Calculated properties

1. bixbyite In2O3 (Ia-3), Co on In's site, charge -1, spin 3/2, on the In site with 6 O at a mean 2.19 Å, about C2 symmetry, nucleus: In with 6 O at 2.15 to 2.21 Å, 3.33 Å from the atom with the most spin, mean of 2 alike: HSE ¹¹⁵In nuclear quadrupole coupling constant 150 MHz, η_EFG 0.12, integrated spin magnetization in the atom's Voronoi volume 0.000 electrons, PAW-sphere s spin population of the atom -0.001 electrons
2. monoclinic IGZO (InGaZnO₄) (P2/m), defect pair of a substitutional lithium impurity at the zinc site and a substitutional tin impurity at the gallium site, Ga and Zn ordered in rows, charge +1, spin 1/2, about C1 symmetry, nucleus: In with 6 O at 2.15 to 2.24 Å, 4.61 Å from the atom with the most spin: DD-PBE0 on HSE06 geometries ¹¹⁵In nuclear quadrupole coupling constant 200 MHz, integrated spin magnetization in the atom's Voronoi volume 0.000 electrons